Relaxed structures from a DFT study of these cases:
- Mn in place of one Ru atom in the top plane of the Ru(10-11) surface
- Mn in place of one Ru atom 0.3 Å below the Ru(10-11) surface
- Mn in place of one Ru atom 2.3 Å below the Ru(10-11) surface
- Mn in place of one Ru atom 4.4 Å below the Ru(10-11) surface

They can include metastable forms, forms that only their symmetry keeps from distorting, and reference structures, such as a clean host or a free molecule. Many lattices were held, and may come from another functional. Learned potentials proposed many of the starting structures, and made any amorphous part.

A slab (1 Mn and 59 Ru atoms, net moment 3 μB), relaxed in rev-vdW-DF2 with the first 20 atoms held:
60
Lattice="8.3445 0 0 -2.6488 7.9129 0 0 0 24.1" pbc="T T F"
Ru 7.756 1.501 5.5
Ru 5.557 3.083 5.5
Ru 3.358 4.666 5.5
Ru 1.16 6.248 5.5
Ru -1.039 7.831 5.5
Ru 4.023 0.952 5.843
Ru 1.825 2.535 5.843
Ru -0.374 4.117 5.843
Ru 5.772 5.7 5.843
Ru 3.573 7.283 5.843
Ru 5.997 1.376 7.556
Ru 3.798 2.958 7.556
Ru 1.6 4.541 7.556
Ru -0.599 6.123 7.556
Ru 5.547 7.706 7.556
Ru 2.264 0.827 7.899
Ru 0.066 2.41 7.899
Ru 6.212 3.992 7.899
Ru 4.013 5.575 7.899
Ru 1.814 7.158 7.899
Ru 4.238 1.25 9.619
Ru 2.038 2.831 9.616
Ru -0.16 4.416 9.619
Ru 5.987 5.997 9.616
Ru 3.786 7.581 9.616
Ru 0.507 0.704 9.962
Ru 6.65 2.287 9.962
Ru 4.452 3.867 9.959
Ru 2.254 5.449 9.959
Ru 0.058 7.032 9.962
Ru 2.479 1.121 11.664
Ru 0.276 2.706 11.664
Ru 6.429 4.297 11.667
Ru 4.227 5.872 11.668
Ru 2.034 7.46 11.667
Ru 7.093 0.577 12.014
Ru 4.89 2.163 12.018
Ru 2.694 3.743 12.02
Ru 0.499 5.324 12.017
Ru -1.704 6.909 12.014
Ru 0.713 0.99 13.753
Ru 6.869 2.572 13.756
Ru 4.666 4.164 13.758
Ru 2.468 5.746 13.758
Ru 0.259 7.33 13.756
Ru 5.323 0.438 14.081
Ru 3.132 2.021 14.064
Ru 0.923 3.611 14.064
Ru -1.274 5.186 14.081
Ru 4.879 6.778 14.081
Ru 7.331 0.894 15.74
Ru 5.095 2.466 15.74
Ru 2.934 4.076 15.745
Ru 0.722 5.614 15.74
Ru -1.478 7.236 15.74
Ru 3.567 0.309 16.032
Ru -0.839 3.48 16.032
Ru 5.328 5.063 16.032
Ru 3.111 6.659 16.032
Mn 1.407 1.954 16.121

A slab (1 Mn and 59 Ru atoms, net moment 2.5 μB), relaxed in rev-vdW-DF2 with the first 20 atoms held:
60
Lattice="8.3445 0 0 -2.6488 7.9129 0 0 0 24.1" pbc="T T F"
Ru 7.756 1.501 5.5
Ru 5.557 3.083 5.5
Ru 3.358 4.666 5.5
Ru 1.16 6.248 5.5
Ru -1.039 7.831 5.5
Ru 4.023 0.952 5.843
Ru 1.825 2.535 5.843
Ru -0.374 4.117 5.843
Ru 5.772 5.7 5.843
Ru 3.573 7.283 5.843
Ru 5.997 1.376 7.556
Ru 3.798 2.958 7.556
Ru 1.6 4.541 7.556
Ru -0.599 6.123 7.556
Ru 5.547 7.706 7.556
Ru 2.264 0.827 7.899
Ru 0.066 2.41 7.899
Ru 6.212 3.992 7.899
Ru 4.013 5.575 7.899
Ru 1.814 7.158 7.899
Ru 4.238 1.249 9.62
Ru 2.04 2.834 9.621
Ru -0.16 4.415 9.62
Ru 5.988 5.998 9.614
Ru 3.787 7.582 9.614
Ru 0.507 0.704 9.959
Ru 6.651 2.287 9.961
Ru 4.453 3.867 9.96
Ru 2.254 5.45 9.96
Ru 0.057 7.033 9.961
Ru 2.478 1.127 11.663
Ru 0.282 2.707 11.663
Ru 6.422 4.287 11.672
Ru 4.229 5.875 11.664
Ru 2.027 7.45 11.672
Ru 7.094 0.582 12.013
Ru 4.894 2.159 12.017
Ru 2.696 3.746 12.015
Ru 0.494 5.325 12.017
Ru -1.699 6.911 12.013
Ru 4.66 4.173 13.741
Ru 2.479 5.743 13.741
Ru 0.72 0.999 13.761
Ru 6.861 2.577 13.761
Ru 0.267 7.324 13.761
Ru 5.327 0.443 14.083
Ru 3.124 2.03 14.084
Ru 0.934 3.606 14.084
Ru -1.27 5.192 14.083
Ru 4.874 6.77 14.065
Ru 7.314 0.896 15.743
Ru 5.127 2.49 15.743
Mn 2.901 4.029 15.748
Ru 0.734 5.652 15.744
Ru -1.472 7.22 15.743
Ru 3.572 0.33 16.034
Ru 1.362 1.891 16.032
Ru -0.82 3.492 16.034
Ru 5.282 5.084 16.036
Ru 3.146 6.622 16.036

A slab (1 Mn and 59 Ru atoms, net moment 0.5 μB), relaxed in rev-vdW-DF2 with the first 20 atoms held:
60
Lattice="8.3445 0 0 -2.6488 7.9129 0 0 0 24.1" pbc="T T F"
Ru 7.756 1.501 5.5
Ru 5.557 3.083 5.5
Ru 3.358 4.666 5.5
Ru 1.16 6.248 5.5
Ru -1.039 7.831 5.5
Ru 4.023 0.952 5.843
Ru 1.825 2.535 5.843
Ru -0.374 4.117 5.843
Ru 5.772 5.7 5.843
Ru 3.573 7.283 5.843
Ru 5.997 1.376 7.556
Ru 3.798 2.958 7.556
Ru 1.6 4.541 7.556
Ru -0.599 6.123 7.556
Ru 5.547 7.706 7.556
Ru 2.264 0.827 7.899
Ru 0.066 2.41 7.899
Ru 6.212 3.992 7.899
Ru 4.013 5.575 7.899
Ru 1.814 7.158 7.899
Ru 4.235 1.25 9.619
Ru 2.04 2.833 9.615
Ru -0.159 4.412 9.619
Ru 5.985 5.999 9.617
Ru 3.789 7.58 9.617
Ru 0.507 0.704 9.959
Ru 6.651 2.286 9.962
Ru 4.453 3.868 9.959
Ru 2.255 5.45 9.959
Ru 0.057 7.033 9.962
Ru 2.468 1.124 11.671
Ru 0.283 2.697 11.671
Ru 6.425 4.293 11.66
Ru 4.229 5.875 11.661
Ru 2.032 7.455 11.66
Ru 7.11 0.576 12.025
Ru 4.896 2.161 12.009
Ru 2.694 3.741 12.008
Ru 0.496 5.328 12.009
Ru -1.71 6.925 12.025
Ru 6.87 2.562 13.748
Ru 0.25 7.327 13.748
Mn 0.719 0.997 13.774
Ru 4.659 4.155 13.753
Ru 2.462 5.736 13.753
Ru 5.318 0.434 14.065
Ru 3.093 2.006 14.064
Ru 0.922 3.569 14.064
Ru -1.276 5.18 14.065
Ru 4.881 6.78 14.055
Ru 7.336 0.886 15.698
Ru 5.115 2.468 15.724
Ru 2.915 4.05 15.725
Ru 0.717 5.633 15.724
Ru -1.487 7.238 15.697
Ru 3.565 0.311 16.02
Ru 1.351 1.875 15.983
Ru -0.836 3.478 16.021
Ru 5.313 5.065 16.023
Ru 3.117 6.645 16.023

A slab (1 Mn and 59 Ru atoms, net moment 1 μB), relaxed in rev-vdW-DF2 with the first 20 atoms held:
60
Lattice="8.3445 0 0 -2.6488 7.9129 0 0 0 24.1" pbc="T T F"
Ru 7.756 1.501 5.5
Ru 5.557 3.083 5.5
Ru 3.358 4.666 5.5
Ru 1.16 6.248 5.5
Ru -1.039 7.831 5.5
Ru 4.023 0.952 5.843
Ru 1.825 2.535 5.843
Ru -0.374 4.117 5.843
Ru 5.772 5.7 5.843
Ru 3.573 7.283 5.843
Ru 5.997 1.376 7.556
Ru 3.798 2.958 7.556
Ru 1.6 4.541 7.556
Ru -0.599 6.123 7.556
Ru 5.547 7.706 7.556
Ru 2.264 0.827 7.899
Ru 0.066 2.41 7.899
Ru 6.212 3.992 7.899
Ru 4.013 5.575 7.899
Ru 1.814 7.158 7.899
Ru 4.239 1.25 9.613
Ru 2.028 2.834 9.623
Ru -0.156 4.405 9.622
Ru 5.985 6 9.613
Ru 3.79 7.583 9.616
Ru 0.499 0.72 9.972
Ru 6.669 2.283 9.972
Ru 4.454 3.869 9.958
Ru 2.254 5.449 9.956
Ru 0.056 7.035 9.958
Ru 2.463 1.131 11.66
Mn 0.283 2.712 11.651
Ru 6.435 4.277 11.66
Ru 4.225 5.87 11.658
Ru 2.026 7.452 11.658
Ru 7.103 0.594 11.997
Ru 4.891 2.159 12.004
Ru 2.672 3.735 12.004
Ru 0.494 5.302 12.003
Ru -1.704 6.907 12.004
Ru 0.713 0.999 13.733
Ru 6.866 2.576 13.734
Ru 4.658 4.156 13.745
Ru 2.457 5.733 13.742
Ru 0.265 7.319 13.746
Ru 0.919 3.595 14.033
Ru 5.322 0.434 14.068
Ru 3.121 2.017 14.063
Ru -1.277 5.182 14.062
Ru 4.868 6.767 14.069
Ru 7.312 0.885 15.725
Ru 5.12 2.47 15.721
Ru 2.915 4.051 15.723
Ru 0.717 5.633 15.723
Ru -1.48 7.222 15.721
Ru 3.565 0.315 16.019
Ru 1.361 1.898 16.018
Ru -0.831 3.476 16.017
Ru 5.314 5.061 16.02
Ru 3.111 6.641 16.021
